Calculated properties

MgO, nickel dopant on a magnesium site, charge -1, spin 1/2, about D2h symmetry, nucleus: Mg with 6 O at 1.99 to 2.12 Å, 4.23 Å from the atom with the most spin, mean of 2 alike
functional: HSE06
remark: the isotropic part lacks core polarization
smallest-magnitude principal value of the ²⁵Mg hyperfine tensor: -0.42 MHz
²⁵Mg principal hyperfine coupling constant of intermediate magnitude: -0.43 MHz
largest-magnitude principal value of the ²⁵Mg hyperfine tensor: -0.73 MHz